{"formula": "Mg8Ga2SnPb", "sg": "I4/mmm, no. 139", "xc": "r2SCAN+D3(BJ)", "mean density of states in a window of roughly ±0.4 eV centred on EF [states/eV per atom]": 0.324, "formation energy referenced to the P4/mmm phases of Mg4GaSn and Mg4GaPb [meV/atom]": 0.168}
{"formula": "ScAgTe2O8", "sg": "Cmmm, no. 65", "xc": "mBEEF", "remark": "doubtful: it includes the strain energy of another functional's geometry", "ΔHf [eV atom⁻¹]": -1.5}
{"formula": "Zr3TiTe8", "sg": "C2/m", "case": "neutral Zr vacancy (site 1 of 2), 24-atom cell", "xc": "HSE06+D3(BJ)", "mean density of states in a window of roughly ±0.4 eV centred on EF [states/eV per atom]": 0.359}
{"formula": "YMnSiN", "case": "(100) film, about 7 Å thick (on the ordered crystal's own axes), with Fe for the outermost Mn", "xc": "DFT-LDA", "magnetization M [μB/atom]": 0.4}
{"formula": "3R-indium(II) selenide", "case": "platinum replacing indium (site 2 of 2), 1 in 14", "xc": "rVV10", "cell spin magnetic moment [μB]": 1, "largest local spin magnetic moment μ_spin [μB]": 0.352}
{"formula": "WAl12", "sg": "Im-3, no. 204", "case": "strontium replacing tungsten, 1 in 4", "xc": "HSE06 hybrid DFT", "mean density of states in a window of roughly ±0.4 eV centred on EF [states/eV per atom]": 0.304}
{"formula": "FeRhNi2(100) surface", "sg": "I4/mmm, no. 139", "case": "7.1 Å film", "xc": "HSE12s", "calculated energy gap [eV]": 0.0}
{"formula": "Cu2CdSiS4", "sg": "I-42m, no. 121", "case": "thallium replacing cadmium, 1 in 5", "xc": "r2SCAN+D3(BJ)-ATM", "cell spin magnetic moment [μB]": 1, "largest local spin magnetic moment μ_spin [μB]": 0.163}
{"formula": "Pd2Au8Ag(100) surface", "sg": "C2/m, no. 12", "case": "14.0 Å film", "xc": "r2SCAN meta-GGA", "workfunction [eV]": 4.9}
{"formula": "gamma-manganese tetraphosphide", "case": "iron replacing manganese (site 2 of 2), 1 in 8", "xc": "r2SCAN meta-GGA", "cell spin magnetic moment [μB]": 1, "largest local spin magnetic moment μ_spin [μB]": 0.855}
{"formula": "phi-AgIn2", "sg": "I4/mcm, no. 140", "case": "strontium replacing indium, 1 in 16", "xc": "HSE06 hybrid DFT", "mean density of states in a window of roughly ±0.4 eV centred on EF [states/eV per atom]": 0.334}
{"formula": "Na5InO4(010) surface", "sg": "Pmmn, no. 59", "case": "11.4 Å film", "xc": "HSE06 hybrid DFT", "electron affinity (EA) [eV]": 1.8}